Computed values

crystal	space group	system	method	volume [Å³ per atom]
trigonal Al₄TeSe₂S	P3m1, trigonal	-0.75% (0001) biaxial strain	DFT (LDA)	24.4